Computed values

crystal; space group; functional; remark; highest zone-center phonon [cm⁻¹]
ScZrGe4 (scandium zirconium germanide); No. 38; PET-MAD-S 1.6 (machine-learned potential); without LO-TO splitting; 258